DFT results

Task: estimate the rev-vdW-DF2 result for LiSn2As2 (R-3m).
Answer: ionisation energy of a free-standing layer 4.83 eV, work function difference ΔΦ between the two faces of a free-standing layer 0.00 eV, computed bandgap difference ΔE_g (isolated layer minus bulk crystal) 0.00 eV, net sheet magnetisation of a free-standing layer 0 μB per nm² and area-normalized exfoliation energy 56.8 meV Å⁻²